Relaxed structures from a DFT study of these cases:
- atomic S on the Si-terminated tetragonal WSi2(112) surface; 1.2 S atoms/nm²
- subsurface interstitial S under the Si-terminated tetragonal WSi2(112) surface; 1.2 S atoms/nm²
- inward diffusion of S at the Si-terminated tetragonal WSi2(112) surface; 1.2 S atoms/nm²
- outward diffusion of S at the Si-terminated tetragonal WSi2(112) surface; 1.2 S atoms/nm²
- the transition state for diffusion of S into the Si-terminated tetragonal WSi2(112) surface; 1.2 S atoms/nm²

They can include metastable forms, forms that only their symmetry keeps from distorting, and reference structures, such as a clean host or a free molecule. Many lattices were held, and may come from another functional. Learned potentials proposed many of the starting structures, and made any amorphous part.

A slab (1 S, 48 Si and 20 W atoms), relaxed in rev-vdW-DF2 with the first 20 atoms held:
69
Lattice="9.1245 0 0 -4.5622 9.0855 0 0 0 24" pbc="T T F"
Si 2.281 3.577 5.5
Si 6.843 3.577 5.5
Si -2.281 8.12 5.5
Si 2.281 8.12 5.5
Si 0 2.423 6.17
Si 4.562 2.423 6.17
Si 0 6.966 6.17
Si 4.562 6.966 6.17
W 2.281 1.302 6.821
W 6.843 1.302 6.821
W -2.281 5.844 6.821
W 2.281 5.844 6.821
Si 0 0.18 7.473
Si 4.562 0.18 7.473
Si 0 4.723 7.473
Si 4.562 4.723 7.473
Si 2.281 3.569 8.143
Si 6.843 3.569 8.143
Si -2.281 8.111 8.143
Si 2.281 8.111 8.143
W -0.003 2.437 8.817
W 4.565 2.438 8.825
W 0 6.985 8.818
W 4.562 6.983 8.823
Si 2.281 1.3 9.417
Si 6.842 1.3 9.418
Si -2.282 5.842 9.418
Si 2.281 5.843 9.418
Si 0.002 0.15 10.109
Si 4.561 0.152 10.12
Si 0.001 4.704 10.104
Si 4.563 4.698 10.118
W 2.281 3.571 10.76
W 6.843 3.574 10.789
W -2.281 8.115 10.772
W 2.276 8.115 10.783
Si -0.004 2.445 11.405
Si 4.572 2.444 11.431
Si -0.001 6.995 11.448
Si 4.565 6.976 11.45
Si 2.294 1.297 12.088
Si 6.85 1.306 12.094
Si -2.284 5.837 12.096
Si 2.286 5.838 12.099
W 0.02 0.161 12.744
W 0.004 4.722 12.722
W 4.565 0.182 12.792
W 4.543 4.68 12.774
Si 2.249 3.562 13.353
Si -2.273 8.098 13.379
Si 2.298 8.116 13.374
Si 6.837 3.583 13.466
Si -0.033 2.46 13.987
Si 4.513 2.445 14.088
Si 0 6.974 14.142
Si 4.537 6.997 14.161
W 6.903 1.251 14.643
W 2.197 1.293 14.651
W 2.275 5.781 14.692
W -2.26 5.867 14.653
Si -0.048 0.121 15.378
Si -0.106 4.722 15.364
Si 4.665 4.892 15.407
Si 4.454 0.208 15.476
Si 2.192 3.521 15.869
Si -2.539 8.019 15.91
Si 1.928 7.976 15.88
S 5.383 2.221 16.277
Si -0.032 2.403 16.43

A slab (1 S, 48 Si and 20 W atoms), relaxed in rev-vdW-DF2 with the first 20 atoms held:
69
Lattice="9.1245 0 0 -4.5622 9.0855 0 0 0 24" pbc="T T F"
Si 2.281 3.577 5.5
Si 6.843 3.577 5.5
Si -2.281 8.12 5.5
Si 2.281 8.12 5.5
Si 0 2.423 6.17
Si 4.562 2.423 6.17
Si 0 6.966 6.17
Si 4.562 6.966 6.17
W 2.281 1.302 6.821
W 6.843 1.302 6.821
W -2.281 5.844 6.821
W 2.281 5.844 6.821
Si 0 0.18 7.473
Si 4.562 0.18 7.473
Si 0 4.723 7.473
Si 4.562 4.723 7.473
Si 2.281 3.569 8.143
Si 6.843 3.569 8.143
Si -2.281 8.111 8.143
Si 2.281 8.111 8.143
W 4.524 2.439 8.83
W 0.012 6.976 8.834
W 4.563 7 8.833
W 0.021 2.439 8.851
Si 6.853 1.254 9.418
Si -2.325 5.855 9.376
Si 2.283 1.309 9.457
Si 2.342 5.871 9.452
Si 0.2 4.703 9.883
Si 4.569 0.164 10.132
Si 4.57 4.704 10.149
Si 0.023 0.172 10.157
W 6.753 3.424 10.652
W -2.268 8.121 10.803
W 2.317 8.121 10.805
W 2.294 3.577 10.882
Si 4.616 2.422 11.484
Si 4.511 6.992 11.459
Si 0.103 7.09 11.496
Si 0.033 2.423 11.585
S -0.965 4.87 11.694
Si 2.33 1.267 12.17
Si 6.909 1.327 12.183
Si 2.33 5.81 12.213
Si -2.538 6.135 12.325
W 0.078 0.134 12.797
W 4.619 0.166 12.826
W 4.649 4.675 12.787
W 0.376 4.568 13.432
Si 2.55 3.464 13.491
Si 2.373 8.081 13.452
Si -2.181 8.176 13.538
Si 7.003 3.556 14.029
Si 4.701 2.421 14.066
Si 0.011 2.259 14.312
Si 0.106 6.985 14.283
Si 4.653 7.025 14.365
W 2.446 1.25 14.835
W 6.876 1.154 14.752
W 2.463 5.817 14.814
W -2.181 5.898 14.811
Si 0.019 0.149 15.478
Si 4.626 0.098 15.465
Si 4.732 4.761 15.527
Si 1.691 3.515 15.85
Si -0.021 5.058 15.997
Si 2.124 7.945 16.01
Si -2.367 8.071 16.075
Si 5.002 2.382 16.407

A slab (1 S, 48 Si and 20 W atoms), relaxed in rev-vdW-DF2 with the first 20 atoms held:
69
Lattice="9.1245 0 0 -4.5622 9.0855 0 0 0 24" pbc="T T F"
Si 2.281 3.577 5.5
Si 6.843 3.577 5.5
Si -2.281 8.12 5.5
Si 2.281 8.12 5.5
Si 0 2.423 6.17
Si 4.562 2.423 6.17
Si 0 6.966 6.17
Si 4.562 6.966 6.17
W 2.281 1.302 6.821
W 6.843 1.302 6.821
W -2.281 5.844 6.821
W 2.281 5.844 6.821
Si 0 0.18 7.473
Si 4.562 0.18 7.473
Si 0 4.723 7.473
Si 4.562 4.723 7.473
Si 2.281 3.569 8.143
Si 6.843 3.569 8.143
Si -2.281 8.111 8.143
Si 2.281 8.111 8.143
W -0.006 2.442 8.829
W 4.568 2.441 8.826
W -0.001 6.982 8.827
W 4.562 6.983 8.829
Si 2.28 1.306 9.416
Si 6.845 1.303 9.413
Si -2.282 5.847 9.413
Si 2.28 5.842 9.418
Si 0.003 0.154 10.112
Si 4.562 0.151 10.117
Si 0.003 4.697 10.106
Si 4.561 4.702 10.103
W 2.28 3.581 10.783
W 6.847 3.581 10.806
W -2.272 8.128 10.773
W 2.273 8.107 10.775
Si 4.55 2.438 11.417
Si 0.014 2.44 11.453
Si 0.011 6.986 11.459
Si 4.55 6.999 11.468
Si 2.267 1.3 12.106
Si 6.86 1.254 12.05
Si 2.283 5.837 12.108
Si -2.284 5.905 12.057
W -0.004 0.16 12.74
W 4.598 4.666 12.746
W 4.569 0.172 12.775
W -0.034 4.686 12.759
Si 2.27 3.563 13.401
S 6.842 3.605 13.363
Si -2.286 8.107 13.377
Si 2.285 8.106 13.395
Si 4.511 2.428 14.057
Si 0.001 6.987 14.234
Si 0.034 2.45 14.302
Si 4.564 7.037 14.266
W 6.853 1.319 14.609
W -2.293 5.768 14.631
W 2.279 1.262 14.664
W 2.295 5.802 14.666
Si -0.013 0.18 15.364
Si 4.594 0.157 15.437
Si -0.008 4.725 15.391
Si 4.56 4.732 15.354
Si -2.259 8.011 15.905
Si 2.331 8.06 15.942
Si 2.117 3.506 16.037
Si 6.989 3.48 16.161
Si 4.457 2.403 16.563

A slab (1 S, 48 Si and 20 W atoms), relaxed in rev-vdW-DF2 with the first 20 atoms held:
69
Lattice="9.1245 0 0 -4.5622 9.0855 0 0 0 24" pbc="T T F"
Si 2.281 3.577 5.5
Si 6.843 3.577 5.5
Si -2.281 8.12 5.5
Si 2.281 8.12 5.5
Si 0 2.423 6.17
Si 4.562 2.423 6.17
Si 0 6.966 6.17
Si 4.562 6.966 6.17
W 2.281 1.302 6.821
W 6.843 1.302 6.821
W -2.281 5.844 6.821
W 2.281 5.844 6.821
Si 0 0.18 7.473
Si 4.562 0.18 7.473
Si 0 4.723 7.473
Si 4.562 4.723 7.473
Si 2.281 3.569 8.143
Si 6.843 3.569 8.143
Si -2.281 8.111 8.143
Si 2.281 8.111 8.143
W -0.006 2.443 8.829
W 4.569 2.441 8.825
W -0.001 6.982 8.827
W 4.562 6.983 8.829
Si 2.279 1.306 9.417
Si 6.845 1.303 9.412
Si -2.282 5.847 9.413
Si 2.281 5.842 9.419
Si 0.003 0.154 10.112
Si 4.561 0.15 10.117
Si 0.003 4.698 10.105
Si 4.56 4.702 10.103
W 2.28 3.582 10.784
W 6.847 3.581 10.805
W -2.273 8.128 10.774
W 2.273 8.107 10.776
Si 4.55 2.438 11.416
Si 0.014 2.439 11.452
Si 0.011 6.985 11.459
Si 4.549 6.999 11.469
Si 6.86 1.254 12.049
Si 2.267 1.299 12.107
Si 2.283 5.837 12.11
Si -2.285 5.905 12.056
W -0.003 0.161 12.741
W 4.598 4.666 12.745
W 4.568 0.172 12.775
W -0.035 4.684 12.759
Si 2.269 3.564 13.403
S 6.84 3.605 13.363
Si -2.283 8.107 13.376
Si 2.286 8.105 13.395
Si 4.507 2.427 14.051
Si -0.001 6.984 14.234
Si 0.033 2.45 14.306
Si 4.564 7.038 14.267
W 6.849 1.32 14.609
W -2.29 5.77 14.629
W 2.278 1.262 14.67
W 2.299 5.801 14.667
Si -0.021 0.18 15.366
Si 4.591 0.151 15.433
Si -0.003 4.725 15.389
Si 4.566 4.733 15.354
Si -2.302 8.013 15.904
Si 2.301 8.062 15.946
Si 2.135 3.505 16.04
Si 7.014 3.482 16.16
Si 4.521 2.396 16.552
